DFT results

| crystal | case | functional | remark | C 1s BE shift from C with 4 bonded H neighbors in CH4 vapor [eV] |
|---|---|---|---|---|
| α-cristobalite SiO2(101) with 4.9 single silanols per nm² | C atom (in C5H7CuO2; bonded to H and 2 C) of the adsorbed product of the step O-H* + Cu(acac)2 → O-Cu(acac)* + Hacac, coverage 0.61 per nm² | PBEsol ΔSCF on r²SCAN+rVV10 geometries | not checked against measurements; the product may have lower forms | -0.57 |